Computed values

At the PBE0@PBE level, In<sub>2</sub>GaAlSb<sub>4</sub> in P-4m2 (-1.2% biaxial strain in the (001) plane) shows a theoretical E<sub>g</sub> (direct) of 1.477 eV.

According to LDA, AuInH<sub>4</sub> in Cmmm has a theoretical VBM–CBM gap of 0.00 eV.